First-principles data

- amorphous InGaZnO4 of low density (5.24 g/cm³), Zn atom (neighbours O at 1.97, 1.99 and 1.99 Å; nearest metal Ga at 2.89 Å; 1.75 Å from the defect) at an O vacancy with one H 2.5 Å away (charge 0; as H on metal; the missing O was bonded to 1 Ga and 2 Zn; the metals nearest to the vacant site are Ga at 1.7 Å, Zn at 1.8 Å, Zn at 2.2 Å, Ga at 3.5 Å and Zn at 3.6 Å): r²SCAN (remark: a learned potential made the glass; this form is never the stable one in HSE06) net s spin on the atom (in its PAW sphere) 0.063 electrons, net p spin on the atom (in its PAW sphere) 0.052 electrons, net d spin on the atom (in its PAW sphere) 0.003 electrons